Computed values

Tl2Zr(BO3)2 (space group R-3m)
functional: HSE06 hybrid DFT
computed E_g (direct): 4.81 eV

Na3CdTcO6 (space group C2, monoclinic)
functional: HSE06 hybrid DFT
computed E_g (direct): 2.17 eV